Simulation summary

MoO(NH2)Cl4*-to-MoO(HCl)(NH)Cl3* conversion on Mo/N-terminated beta-Mo2N(001)
functional: optB88-vdW//rev-vdW-DF2
remark: the same calculation in rev-vdW-DF2 missed its lab check
activation energy (Ea) relative to the adsorbed reactant state: 1.80 eV

the reaction CH3NH2* → CH3NH* + H* on Co/Si-terminated CoSi(100)
functional: r2SCAN+rVV10//rev-vdW-DF2
remark: the same calculation in rev-vdW-DF2 missed its lab check; the slab's lower magnetic state isn't used
activation energy (Ea) relative to the adsorbed reactant state: 1.19 eV
apparent activation energy relative to the gas-phase reactant: -0.41 eV

I transfer from adsorbed Al(CH3CH(CH2)CH3)3I to the Al-terminated Al3Ta(110) surface to leave adsorbed Al(CH3CH(CH2)CH3)3
functional: r2SCAN+rVV10//rev-vdW-DF2
remark: the same calculation in rev-vdW-DF2 missed its lab check; only an estimate, as no saddle converged
activation energy (Ea) relative to the adsorbed reactant state: 0.43 eV

reaction Al(CH3)2(Cp)* → Al(CH3)2* + (Cp)* on Al/Sc-terminated Al3Sc(111)
functional: optB88-vdW//rev-vdW-DF2
remark: the same calculation in rev-vdW-DF2 missed its lab check
activation energy (Ea) relative to the adsorbed reactant state: 0.16 eV
apparent activation energy relative to the gas-phase reactant: -1.25 eV

elementary step CH2NH* + * → CH2* + NH* on Ir(111)
functional: optB88-vdW//rev-vdW-DF2
remark: the same calculation in rev-vdW-DF2 missed its lab check
activation energy (Ea) relative to the adsorbed reactant state: 1.40 eV
apparent activation energy relative to the gas-phase reactant: -0.41 eV

loss of a C atom from CHNC* to the Mo(111) surface, leaving HCN* + C*
functional: rev-vdW-DF2
remark: this method missed its lab check
activation energy (Ea) relative to the adsorbed reactant state: 1.00 eV

the reaction SiCl3* → SiCl2* + Cl* on Ni-terminated δ-Ni2Si(100) (axes b < a < c)
functional: optB88-vdW//rev-vdW-DF2
remark: the same calculation in rev-vdW-DF2 missed its lab check
activation energy (Ea) relative to the adsorbed reactant state: 0.37 eV

reaction AlH2(Cp)* → AlH2* + (Cp)* on Al-terminated γ-TiAl(110)
functional: optB88-vdW//rev-vdW-DF2
remark: the same calculation in rev-vdW-DF2 missed its lab check; a bond is so stretched that an adsorbate may be little more than its pieces
activation energy (Ea) relative to the adsorbed reactant state: 0.72 eV

the reaction CH3C(O)2CHC(CH3)O* → CH3C(CH)O* + CH3C(O)O* on Ni(111)
functional: rev-vdW-DF2
remark: this method missed its lab check
activation energy (Ea) relative to the adsorbed reactant state: 0.24 eV

elementary step Ru(OH)F4* + * → RuF4* + OH* on Ru(0001)
functional: optB88-vdW//rev-vdW-DF2
remark: the same calculation in rev-vdW-DF2 missed its lab check
activation energy (Ea) relative to the adsorbed reactant state: 0.38 eV

reaction C2H4* → 2 CH2* on Si-terminated C54-TiSi2(111)
functional: RPBE//rev-vdW-DF2
activation energy (Ea) relative to the adsorbed reactant state: 1.17 eV
apparent activation energy relative to the gas-phase reactant: 1.04 eV

BHCl2(ads) → BHCl(ads) + Cl(ads) on the Cu(111) surface
functional: RPBE//rev-vdW-DF2
remark: the reactant is unbound in this method, so this means little
activation energy (Ea) relative to the adsorbed reactant state: 0.25 eV

cyclo[CH2CH2CH2CHCH]* → cyclo[CH2CH2CHCHCH]* + H* on W(110)
functional: r2SCAN+rVV10//rev-vdW-DF2
remark: the same calculation in rev-vdW-DF2 missed its lab check
activation energy (Ea) relative to the adsorbed reactant state: 0.33 eV
apparent activation energy relative to the gas-phase reactant: -1.99 eV

the reaction SiCl2I* → SiCl2* + I* on Mo/Si-terminated tetragonal MoSi2(110)
functional: RPBE//rev-vdW-DF2
remark: the top lies below the separated reactants or products
activation energy (Ea) relative to the adsorbed reactant state: -0.10 eV

elementary step CHC* → C2* + H* at the Hf/N-terminated (100) surface of HfN
functional: optB88-vdW//rev-vdW-DF2
remark: the same calculation in rev-vdW-DF2 missed its lab check; the program warned about an electronic state
activation energy (Ea) relative to the adsorbed reactant state: 1.52 eV

the reaction CH3NH2* → CH3* + NH2* on Rh(111)
functional: optB88-vdW//rev-vdW-DF2
remark: the same calculation in rev-vdW-DF2 missed its lab check
activation energy (Ea) relative to the adsorbed reactant state: 2.05 eV
apparent activation energy relative to the gas-phase reactant: 0.69 eV